First-principles data

formula; system; theory; remark; singlet–triplet splitting ΔEST (singlet minus triplet, no ZPE) [eV]
gaseous MnCp(CO)(NH3); name: ammine(carbonyl)(cyclopentadienyl)manganese; ωB97M-V//ωB97X-D3(BJ); "the singlet is spin-contaminated, so the true gap is probably about twice this; a ground state's spin is unsure"; 0.35